Simulation summary

Task: estimate the DFT (r2SCAN) result for Au8In2Al intermetallic [Immm].
Answer: density 14.89 g/cm³, energy above competing phases 18 meV/atom, cohesive energy 3.43 eV/atom and states at Fermi level 0.27 per eV per atom

Q: What does r²SCANh give for Ag4Ir3V(SO4)8 [P-1]?
A: The density is 5.02 g/cm³ and the energy above competing phases is 0 meV/atom.